{"formula": "amorphous InGaZnO4 of low density (5.24 g/cm³)", "case": "O atom (bonded to 2 Ga and 1 Zn at 1.84 to 1.93 Å), defect-free, quenched sample 1", "xc": "r2SCAN with semicore states", "remark": "such values missed their lab check; a learned potential made the glass", "¹⁷O quadrupolar coupling constant C_Q [MHz]": 4.65}